DFT results

Q: What does mBEEF give for BaAu2AgZn2 (P-3m1)?
A: The density of states within about 0.2 eV of the Fermi level is 0.268 states/eV per atom.

Task: estimate the r2SCAN meta-GGA result for TlHF2 (R-3m).
Answer: mean electron effective mass 0.59 electron masses

Task: estimate the SevenNet-0 (machine-learned potential) result for ScNi4Cu (F-43m) (remark: without LO-TO splitting).
Answer: highest zone-center phonon frequency 352 cm⁻¹

Q: What does HSE06 hybrid DFT give for La3As2P (No. 164)?
A: The shear modulus (Hill average) is 46.64 GPa, the Young's modulus (Hill average) is 115.2 GPa, the elastic constant C11 is 131.2 GPa, the elastic constant C12 is 37.48 GPa, the elastic constant C13 is 48.70 GPa and the elastic constant C33 is 119.2 GPa.